Computed values

Sn 6-mer on clean Ge(100) reconstructed p(2×2) with buckled dimers (lowest flat-lying form) was studied in r2SCAN+rVV10 (remark: the flat form isn't level), where its closest Sn···Sn contact within the cluster equals 3.08 Å, its distance to the nearest surface Ge atom equals 2.66 Å, its net atomic charge summed over the cluster, Bader method equals 1.36 e, its μ_spin(cluster), Hirshfeld equals 0.0 μ_B and its adhesion energy from a single-point free-cluster reference at the supported geometry (positive if bound) equals 10.61 eV. Within r2SCAN+rVV10, a 5-atom Sn cluster on monolayer 1T-SnS2 (lowest heaped or upright form) is found to have a closest Sn···Sn contact within the cluster of 2.87 Å, a distance to the nearest surface S atom of 2.55 Å, a net atomic charge summed over the cluster, Bader method of 1.43 e, a μ_spin(cluster), Hirshfeld of 0.0 μ_B and an adhesion energy from a single-point free-cluster reference at the supported geometry (positive if bound) of 2.57 eV.